First-principles data

## ALD surface step NH<sub>3</sub>* + F* → NH<sub>2</sub>* + HF* on Rh(111) with 11.9 nm⁻² of preadsorbed F, 1.01 nm² cell
harmonic transition-state theory on rev-vdW-DF2 results
remark: this method missed its lab check on clean surfaces' barriers; the barrier may be too high, as the path starts above the reactants' lowest state; the saddle has no imaginary mode on a rigid slab
log10 of the forward rate constant in s⁻¹ at 200 °C, per site at unit coverages: -1.7
log10 of the forward rate constant in s⁻¹ at 300 °C, per site at unit coverages: 1.0
log10 of the forward rate constant in s⁻¹ at 400 °C, per site at unit coverages: 2.8

## WO<sub>2</sub>Cl<sub>2</sub>* + Si(CH<sub>3</sub>)<sub>3</sub>* → WO<sub>2</sub>Cl* + SiCl(CH<sub>3</sub>)<sub>3</sub>* on W(110)
harmonic transition-state theory on r2SCAN+rVV10//rev-vdW-DF2 results
remark: the same calculation in rev-vdW-DF2 missed its lab check on barriers; a pose with a barely broken bond is lower; an earlier saddle may be higher
log10 of the forward rate constant in s⁻¹ at 200 °C, per site at unit coverages: -6.7
log10 of the forward rate constant in s⁻¹ at 300 °C, per site at unit coverages: -3.0
log10 of the forward rate constant in s⁻¹ at 400 °C, per site at unit coverages: -0.4

## reaction Al(CH3CH(CH2)CH3)(dmap)* → Al(CH3CH(CH2)CH3)* + dmap* on Al/Cu-terminated η2-CuAl(001) (axes b < c < a), dmap: 1-dimethylamino-2-propoxide
harmonic transition-state theory on rev-vdW-DF2 results
remark: this method missed its lab check on barriers; DFT didn't follow the whole path
log10 of the forward rate constant in s⁻¹ at 200 °C: -1.9
log10 of the forward rate constant in s⁻¹ at 300 °C: 0.7
log10 of the forward rate constant in s⁻¹ at 400 °C: 2.6
log10 of the reverse reaction rate per site in s⁻¹ at unit coverages and 300 °C: 3.9

## elementary step Al(C<sub>2</sub>H<sub>5</sub>)Cl* + * → Al(C<sub>2</sub>H<sub>5</sub>)* + Cl* on NiAl(100) with Al termination
harmonic transition-state theory on RPBE//rev-vdW-DF2 results
log10 of the forward rate constant in s⁻¹ at 200 °C: 11.8
log10 of the forward rate constant in s⁻¹ at 300 °C: 12.0
log10 of the forward rate constant in s⁻¹ at 400 °C: 12.1
log10 of the reverse reaction rate per site in s⁻¹ at unit coverages and 300 °C: 6.4

## reaction Zr(CH3CH(CH2)CH3)Cl3* → Zr(CH3C(CH2)CH3)Cl3* + H* on Al-terminated D023-ZrAl3(110)
harmonic transition-state theory on optB88-vdW//rev-vdW-DF2 results
remark: the same calculation in rev-vdW-DF2 missed its lab check on barriers; the barrier may be too low, as DFT didn't follow the whole path
log10 of the forward rate constant in s⁻¹ at 200 °C: 9.0
log10 of the forward rate constant in s⁻¹ at 300 °C: 9.8
log10 of the forward rate constant in s⁻¹ at 400 °C: 10.3
log10 of the reverse reaction rate per site in s⁻¹ at unit coverages and 300 °C: 9.0

## the reaction SiCl2* → SiCl* + Cl* on Si-terminated Mo3Si(110) precovered with 14.8 N per nm², 1.35 nm² cell
harmonic transition-state theory on rev-vdW-DF2 results
remark: this method missed its lab check on clean surfaces' barriers; the surface itself rearranges; the layer has a lower arrangement that the search missed; may include a further rebuilding of the surface
log10 of the forward rate constant in s⁻¹ at 200 °C: 5.5
log10 of the forward rate constant in s⁻¹ at 300 °C: 6.7
log10 of the forward rate constant in s⁻¹ at 400 °C: 7.6

## reaction Sc(CH3C(O)CHC(CH2)O)* → Sc* + CH3C(O)CHC(CH2)O* on Sc/Si-terminated ScSi(010) (axes c < a < b)
harmonic transition-state theory on RPBE//rev-vdW-DF2 results
remark: the saddle has no imaginary mode on a rigid slab
log10 of the forward rate constant in s⁻¹ at 200 °C: -2.9
log10 of the forward rate constant in s⁻¹ at 300 °C: 0.0
log10 of the forward rate constant in s⁻¹ at 400 °C: 2.0
log10 of the reverse reaction rate per site in s⁻¹ at unit coverages and 300 °C: 9.0

## reaction Ni(CH2CHCH2)(Cp)* → Ni(CH2CCH2)(Cp)* + H* on Ni-terminated δ-Ni2Si(100) (axes b < a < c) precovered with 13.4 Si per nm², 1.05 nm² cell
harmonic transition-state theory on optB88-vdW//rev-vdW-DF2 results
remark: the same calculation in rev-vdW-DF2 missed its lab check on clean surfaces' barriers; the surface itself rearranges; may be too fast, as any rise to the separated fragments isn't counted
log10 of the forward rate constant in s⁻¹ at 200 °C: -11.4
log10 of the forward rate constant in s⁻¹ at 300 °C: -7.0
log10 of the forward rate constant in s⁻¹ at 400 °C: -3.9
log10 of the fraction of gas-phase collisions with the surface that lead to reaction at 300 °C: -5.5

## reaction Mo(HN(CH3)2)(N(CH3)2)2(NH2)* → Mo(N(CH3)2)2(NH2)* + HN(CH3)2* on Mo/N-terminated β-Mo2N(001)
harmonic transition-state theory on optB88-vdW//rev-vdW-DF2 results
remark: the same calculation in rev-vdW-DF2 missed its lab check on barriers; the program warned about an electronic state; only an estimate, as no saddle converged
log10 of the forward rate constant in s⁻¹ at 200 °C: 5.2
log10 of the forward rate constant in s⁻¹ at 300 °C: 6.7
log10 of the forward rate constant in s⁻¹ at 400 °C: 7.8
log10 of the reverse reaction rate per site in s⁻¹ at unit coverages and 300 °C: 0.7

## reaction Si2Cl6* → 2 SiCl3* on Si-terminated IrSi(011) (axes b < a < c) precovered with 7.6 Si per nm², 1.57 nm² cell
harmonic transition-state theory on RPBE//rev-vdW-DF2 results
remark: only an estimate, as no saddle converged; may be too fast, as any rise to the separated fragments isn't counted; the reactant is unbound in this method, so this means little
log10 of the forward rate constant in s⁻¹ at 200 °C: -1.2
log10 of the forward rate constant in s⁻¹ at 300 °C: 1.3
log10 of the forward rate constant in s⁻¹ at 400 °C: 3.0

## HCOOH* decomposition into HCO* and OH* on the Ru(0001) surface carrying 0.6 cymene per nm², 1.59 nm² cell, cymene: p-cymene
harmonic transition-state theory on r2SCAN+rVV10//rev-vdW-DF2 results
remark: the same calculation in rev-vdW-DF2 missed its lab check on clean surfaces' barriers
log10 of the forward rate constant in s⁻¹ at 200 °C: 9.8
log10 of the forward rate constant in s⁻¹ at 300 °C: 10.2
log10 of the forward rate constant in s⁻¹ at 400 °C: 10.5

## bromine loss from adsorbed SiBr<sub>2</sub>CH<sub>3</sub> (SiBr<sub>2</sub>CH<sub>3</sub>* → SiBrCH<sub>3</sub>* + Br*) on the Si/Ti-terminated C54-TiSi<sub>2</sub>(131) slab with bulk axes a < b < c
harmonic transition-state theory on rev-vdW-DF2 results
remark: this method missed its lab check on barriers
log10 of the forward rate constant in s⁻¹ at 200 °C: 12.4
log10 of the forward rate constant in s⁻¹ at 300 °C: 12.4
log10 of the forward rate constant in s⁻¹ at 400 °C: 12.5
log10 of the reverse reaction rate per site in s⁻¹ at unit coverages and 300 °C: 9.2

## breakdown of CCHC(CC)CC already adsorbed on Al/Ru-terminated RuAl(110) into CCHCCC* and C2*
harmonic transition-state theory on r2SCAN+rVV10//rev-vdW-DF2 results
remark: the same calculation in rev-vdW-DF2 missed its lab check on barriers; the slab's lower magnetic state isn't used
log10 of the forward rate constant in s⁻¹ at 200 °C: 0.5
log10 of the forward rate constant in s⁻¹ at 300 °C: 2.8
log10 of the forward rate constant in s⁻¹ at 400 °C: 4.4
log10 of the reverse reaction rate per site in s⁻¹ at unit coverages and 300 °C: 3.9

## Al(CH<sub>3</sub>)<sub>3</sub>I(a) → Al(CH<sub>3</sub>)<sub>2</sub>I(a) + CH<sub>3</sub>(a) on the molybdenum (111) surface
harmonic transition-state theory on rev-vdW-DF2 results
remark: this method missed its lab check on barriers; only an estimate, as no saddle converged; further bonds break past the saddle
log10 of the forward rate constant in s⁻¹ at 200 °C: 12.8
log10 of the forward rate constant in s⁻¹ at 300 °C: 12.7
log10 of the forward rate constant in s⁻¹ at 400 °C: 12.6
log10 of the reverse reaction rate per site in s⁻¹ at unit coverages and 300 °C: -1.1

## dissociation of Ir(acac)(CO)<sub>2</sub>* into Ir(CO)<sub>2</sub>* and acac* on Ir(111) holding 23.0 B adatoms per nm², 1.61 nm² cell, acac: acetylacetonate
harmonic transition-state theory on optB88-vdW//rev-vdW-DF2 results
remark: the same calculation in rev-vdW-DF2 missed its lab check on clean surfaces' barriers; the layer has a lower arrangement that the search missed; the search may have missed a lower arrangement of the layer; DFT didn't follow the whole path; may be too fast, as any rise to the separated fragments isn't counted
log10 of the forward rate constant in s⁻¹ at 200 °C: 7.0
log10 of the forward rate constant in s⁻¹ at 300 °C: 8.2
log10 of the forward rate constant in s⁻¹ at 400 °C: 9.1
log10 of the fraction of gas-phase collisions with the surface that lead to reaction at 300 °C: 0.0

## reaction NiCp(NO)* → Ni(cyclo[CCHCHCHCH])(NO)* + H* on Ni/Si-terminated NiSi(010) (axes b < a < c)
harmonic transition-state theory on r2SCAN+rVV10//rev-vdW-DF2 results
remark: the same calculation in rev-vdW-DF2 missed its lab check on barriers
log10 of the forward rate constant in s⁻¹ at 200 °C: -0.6
log10 of the forward rate constant in s⁻¹ at 300 °C: 1.7
log10 of the forward rate constant in s⁻¹ at 400 °C: 3.3
log10 of the fraction of gas-phase collisions with the surface that lead to reaction at 300 °C: 0.0

## TaF<sub>5</sub>* + H* → TaF<sub>4</sub>* + HF* on TaSi<sub>2</sub>(10-12) (Si termination, precovered with 13.8 H per nm²), 1.53 nm² cell
harmonic transition-state theory on r2SCAN+rVV10//rev-vdW-DF2 results
remark: the same calculation in rev-vdW-DF2 missed its lab check on clean surfaces' barriers; the surface itself rearranges; the barrier may be too high, as the path starts above the reactants' lowest state; the layer rearranges into a higher form than its reference, and a lower one may exist; the barrier may be too low, as DFT didn't follow the whole path; DFT didn't follow the whole path; may be too fast, as any rise to the separated fragments isn't counted
log10 of the forward rate constant in s⁻¹ at 200 °C, per site at unit coverages: -11.2
log10 of the forward rate constant in s⁻¹ at 300 °C, per site at unit coverages: -7.0
log10 of the forward rate constant in s⁻¹ at 400 °C, per site at unit coverages: -4.0

## reaction MoH2Cp2* → MoHCp2* + H* on Si-terminated tetragonal MoSi2(112) precovered with 4.8 CH3 per nm², 1.65 nm² cell
harmonic transition-state theory on RPBE//rev-vdW-DF2 results
remark: the surface itself rearranges; the layer rearranges into a higher form than its reference, and a lower one may exist; may be too fast, as any rise to the separated fragments isn't counted; the reactant is unbound in this method, so this means little
log10 of the forward rate constant in s⁻¹ at 200 °C: -14.9
log10 of the forward rate constant in s⁻¹ at 300 °C: -10.1
log10 of the forward rate constant in s⁻¹ at 400 °C: -6.8

## the reaction Cu(hfac)(cod)* → Cu(cyclo[CCH2CH2CHCHCH2CH2CH])(hfac)* + H* on Al/Cu-terminated θ-CuAl2(101), cod: 1,5-cyclooctadiene, hfac: hexafluoroacetylacetonate
harmonic transition-state theory on r2SCAN+rVV10//rev-vdW-DF2 results
remark: the same calculation in rev-vdW-DF2 missed its lab check on barriers; the surface itself rearranges; it probably has a faster way to split
log10 of the forward rate constant in s⁻¹ at 200 °C: -1.9
log10 of the forward rate constant in s⁻¹ at 300 °C: 0.8
log10 of the forward rate constant in s⁻¹ at 400 °C: 2.7
log10 of the reverse reaction rate per site in s⁻¹ at unit coverages and 300 °C: 0.5
log10 of the fraction of gas-phase collisions with the surface that lead to reaction at 300 °C: 0.0

## the reaction Al(EtCp)Cl* → Al(EtCp)* + Cl* on Al/Co-terminated CoAl(110)
harmonic transition-state theory on r2SCAN+rVV10//rev-vdW-DF2 results
remark: the same calculation in rev-vdW-DF2 missed its lab check on barriers; an adsorbate's ring lies on the surface, and has nearly left its metal; the barrier may be too low, as DFT didn't follow the whole path; the slab's lower magnetic state isn't used
log10 of the forward rate constant in s⁻¹ at 200 °C: 2.4
log10 of the forward rate constant in s⁻¹ at 300 °C: 4.1
log10 of the forward rate constant in s⁻¹ at 400 °C: 5.3

## the reaction Al(CH3CH(CH2)CH3)3* → Al(CH3CH(CH2)CH3)2* + CH3CH(CH2)CH3* on Al-terminated Ni2Al3(10-11)
harmonic transition-state theory on RPBE//rev-vdW-DF2 results
remark: the reactant is unbound in this method, so this means little
log10 of the forward rate constant in s⁻¹ at 200 °C: 12.7
log10 of the forward rate constant in s⁻¹ at 300 °C: 12.7
log10 of the forward rate constant in s⁻¹ at 400 °C: 12.7

## Ti(CH<sub>3</sub>)Cl<sub>3</sub>* + H* → Ti(CH<sub>3</sub>)Cl<sub>2</sub>* + HCl* on Al-terminated Al<sub>3</sub>Ti(110)
harmonic transition-state theory on rev-vdW-DF2 results
remark: this method missed its lab check on barriers; DFT didn't follow the whole path
log10 of the forward rate constant in s⁻¹ at 200 °C, per site at unit coverages: -6.1
log10 of the forward rate constant in s⁻¹ at 300 °C, per site at unit coverages: -2.5
log10 of the forward rate constant in s⁻¹ at 400 °C, per site at unit coverages: 0.0
log10 of the reverse reaction rate per site in s⁻¹ at unit coverages and 300 °C: 10.1

## the reaction Hf(NH2)Cp2Cl* → Hf(NH2)Cp2* + Cl* on Hf/N-terminated HfN(100)
harmonic transition-state theory on RPBE//rev-vdW-DF2 results
log10 of the forward rate constant in s⁻¹ at 200 °C: 9.6
log10 of the forward rate constant in s⁻¹ at 300 °C: 10.1
log10 of the forward rate constant in s⁻¹ at 400 °C: 10.4

## reaction Al(CH3)2Cl* → Al(CH3)2* + Cl* on Al/Sc-terminated Al3Sc(111) precovered with 2.5 (MeCp) per nm², 2.03 nm² cell
harmonic transition-state theory on optB88-vdW//rev-vdW-DF2 results
remark: the same calculation in rev-vdW-DF2 missed its lab check on clean surfaces' barriers; the surface itself rearranges; the layer rearranges into a higher form than its reference, and a lower one may exist; may include a further rebuilding of the surface; may be too fast, as any rise to the separated fragments isn't counted
log10 of the forward rate constant in s⁻¹ at 200 °C: 8.5
log10 of the forward rate constant in s⁻¹ at 300 °C: 9.1
log10 of the forward rate constant in s⁻¹ at 400 °C: 9.6
log₁₀ of the reaction probability per gas-surface collision at 300 °C, without blocking by the layer: -1.3